wurtzite CdS (P63mc) | HSE06 hybrid DFT | calculated largest energy gap near the Fermi level: 2.349 eV | calculated energy of the lowest unoccupied state relative to the highest occupied state: 2.349 eV [lab value: band gap 2.4 eV (295 K)]
NaMgAs (P4/nmm), (101) surface, 11.2 Å film | GGA-PBEsol | ionization potential (IP): 4.83 eV
KCNS(0 1 0) surface (Pbcm), 16.4 Å film | GGA-PBE | ionization potential (IP): 5.93 eV
α-CdSO4, S(Cd) (q = 0), 24-atom cell | HSE06@PBE | calculated energy of the lowest unoccupied state relative to the highest occupied state: 2.002 eV | total spin moment m_s of the cell: 2 μB | max. atomic spin moment m_s: 0.875 μB
PtPd2NiSi4 (Pm), neutral Pd vacancy (next to 2 Pd, 2 Pt and 6 Si), 32-atom cell | GGA-PBE | average outward relaxation of the first-neighbor shell around the defect: -0.082 Å | maximum atomic displacement in the host lattice: 0.255 Å
ordered In0.8Al0.2Sb(0 1 0) surface (Cm), 6.9 Å film | vdW-DF-C09 | electron affinity: 4.37 eV
Cu3Se2 (P-421m) | r2SCAN meta-GGA | electronic DOS in a window of about ±0.2 eV centered on the Fermi energy: 0.823 states/eV per atom
Ta2O5 (Cmmm), O(i) (q = 0), 28-atom cell | GGA-PBEsol | maximum atomic displacement in the host lattice: 0.724 Å
RuO2 (P42/mnm), Ga substituting for Ru, 1 in 8 | r2SCAN meta-GGA | electronic DOS in a window of about ±0.4 eV centered on the Fermi energy: 0.582 states/eV per atom
chalcopyrite LiInTe2 (I-42d), Pb(Li), 1 in 8 | r2SCAN meta-GGA | lattice parameter a: 6.579 Å | length of lattice vector c: 12.88 Å | average nearest-neighbor distance at the 4-coordinate dopant site: 3.121 Å | change in cell volume per atom: 4.282 %
Hf3SSe5 (Cm) | rev-vdW-DF2 | calculated E_g (direct): 0.756 eV
ordered Sr0.25Ca0.75Si2 (C222) | GGA-PBE (remark: doubtful: it includes the strain energy of another functional's geometry) | energy of mixing ΔE_mix (reference states: SrSi2 and CaSi2, both in space group I41/amd): 4.137 meV/atom